a-Si₃N₄ with an areal density of 4.3 per nm² for NH₂ and 4.3 per nm² for NH, reaction Ir(MeCp)(chd) → Ir(MeCp)* + chd (Ir(MeCp)(chd) = (1,3-cyclohexadiene)(methylcyclopentadienyl)iridium), in-plane cell area 1.16 nm² | r2SCAN+rVV10 (remark: not checked against measurements; its edge-sharing tetrahedra may be unusually reactive; one patch of a glass that a learned potential made; the slab has a lower form) | reaction energy with the products still adsorbed, referenced to the separated reactants 1.76 eV | net reaction energy with reactants and products at infinite separation 2.17 eV | reaction energy for desorption of the gaseous product 0.42 eV